| Compound | System | Theory | Remark | Result |
|---|---|---|---|---|
| H–Si(100)(2×1) with one Si–H bond per dimer atom | surface Si atom (bonded to 3 Si, and to Zr of the adsorbate; 0.2 Å above the adsorbate-free surface's top heavy atom) beside the adsorbed product of the step Si-H* + Zr(NMe2)4 → Si-Zr(NMe2)3* + HNMe2, adsorbate coverage of 0.85 per nm² | PBEsol ΔSCF on r²SCAN+rVV10 geometries | its lab check passed, but had no case like this; the product may have lower forms | Si 2p3/2 binding energy (referenced to the vacuum level of the adsorbate-free surface, calibrated to one measured line) 103.65 eV; XPS chemical shift of Si 2p3/2 from the substrate component -0.34 eV |
| α-cristobalite SiO2(101) surface with 2.4 OSi(CH3)3 and 2.4 OH groups per nm² | - | HSE06 ΔSCF on r²SCAN+rVV10 geometries | its lab check passed, but had no case like this; one of several forms of this termination | Si 2p3/2 core-electron binding energy (CEBE) in the slab interior at ~7 Å depth, referred to vacuum and anchored to one measured line 107.87 eV; O 1s core-electron binding energy (CEBE) in the slab interior at ~7 Å depth, referred to vacuum and anchored to one measured line 537.23 eV |